crystal & system & method & remark & result \\
\hline
bond-breaking step HCOOH* → HCOO* + hydrogen adatom on molybdenum (110) with a preadsorbed CO density of 10.7 nm⁻² & 1.12 nm² surface supercell & r2SCAN+rVV10//rev-vdW-DF2 & not checked against measurements & reaction energy with each species adsorbed separately -0.98 eV \\
dissociation of adsorbed CH$_{2}$CHCH$_{2}$ into adsorbed CH$_{2}$CHCH and H on Ir(100) & - & RPBE//rev-vdW-DF2 & not checked against measurements & reaction energy with each species adsorbed separately -0.20 eV \\
surface reaction CF(ad) → C(ad) + F(ad) on Ru(0001) with coadsorbed carbon at 3.9 atoms/nm² & 1.02 nm² surface supercell & r2SCAN+rVV10//rev-vdW-DF2 & not checked against measurements; the layer rearranges into a higher form than its reference, and a lower one may exist; the search may have missed a lower arrangement of the layer & reaction energy with each species adsorbed separately 0.16 eV \\
amorphous-phase HfSiO$_{4}$ & reaction Si-O + NH3 → Si-NH2 + H-O of one molecule with one Si-O bond, one typical bond, r = 1.62 Å, θ(Si–O–Si) = 138°, nearest neighbors of attacked Si: 4 O, of leaving O: 2 Si & rev-vdW-DF2 on r2SCAN+rVV10 geometries & the same calculation in r2SCAN+rVV10 missed its lab check on reaction energies; a learned potential made the glass; other bonds change too; the search is unsure in glasses with a metal & reaction energy relative to the gas-phase molecule and the pristine glass (negative = exothermic) 0.69 eV \\
reaction Rh(CH$_{2}$CHCH$_{2}$)* + O* → Rh* + CH$_{2}$CH(CH$_{2}$)O* on Rh(100) & - & optB88-vdW//rev-vdW-DF2 & this method puts whole depositions too far uphill & reaction energy with each species adsorbed separately 0.51 eV \\
the reaction Zr(CH3O)(MeCp)2* → Zr(MeCp)2* + CH3O* on Si-terminated ZrSi2(021) (axes c < a < b) & - & RPBE//rev-vdW-DF2 & this method puts whole depositions too far uphill & reaction energy with each species adsorbed separately -0.56 eV \\
otherwise clean (110)-oriented GaSb surface & reaction Cl* + H* → HCl(g) (recombinative desorption) at two bonded surface atoms (Ga-Cl and Sb-H), surface cell area 1.58 nm² & HSE06-D3(BJ)//r2SCAN+rVV10 & not checked against measurements & energy change of reaction, final state = separated products 1.19 eV; reaction energy, final state = products on the surface before desorption 0.85 eV; energy cost of desorbing the gaseous product from the surface 0.34 eV \\
reaction Zr(CH3CH(CH2)CH3)CpCl2* → ZrCpCl2* + CH3CH(CH2)CH3* on Al-terminated D023-ZrAl3(110) & - & r2SCAN+rVV10//rev-vdW-DF2 & this method puts whole depositions too far uphill & reaction energy with each species adsorbed separately -0.79 eV \\
the reaction CH3CCH* → CH2CCH* + H* on Mo/Si-terminated tetragonal MoSi2(110) & - & rev-vdW-DF2 & not checked against measurements & reaction energy with each species adsorbed separately 0.54 eV \\
the reaction Si3H8* → SiH3SiH2SiH2* + H* on Co/Si-terminated CoSi(100) precovered with 0.6 iPr-dad per nm² & 1.56 nm² cell, iPr-dad: 1,4-diisopropyl-1,4-diazabutadiene & optB88-vdW//rev-vdW-DF2 & not checked against measurements; an adsorbate has partly split; an adsorbed state may be short-lived; it may split as it lands & reaction energy with each species adsorbed separately -0.38 eV \\
AlN(10-10), with one OH on each top Al and one H on each top N & etch step *Al + *NH + HF(g) + HF(g) → *Al-F + *NH-H + HF(g) (HF splitting its H-F bond over Al and NH, with a second HF as the proton's relay), 0.93 nm² cell & rev-vdW-DF2//r2SCAN+rVV10 & not checked against measurements; other bonds change too; the surface is metastable, as it has a lower form & reaction energy ΔE$_{r}$ (free reactants → free products) -0.07 eV; reaction energy from separated reactants to adsorbed products -0.74 eV; energy required to desorb the volatile reaction product 0.67 eV \\
amorphous-phase SrTiO$_{3}$ & reaction Sr-O + HCl → Sr-Cl + H-O of one molecule with one Sr-O bond, one reaction site selected for a low transition state, bond length 2.66 Å, 7 O on the attacked Sr, 1 Ti and 3 Sr on the leaving O, angles to that bond at O of 81°, 107° and 136° & rev-vdW-DF2 on r2SCAN+rVV10 geometries & the same calculation in r2SCAN+rVV10 missed its lab check on reaction energies; a learned potential made the glass; other bonds change too; the search is unsure in glasses with a metal; the molecule falls apart with no barrier & reaction energy relative to the gas-phase molecule and the pristine glass (negative = exothermic) -1.70 eV \\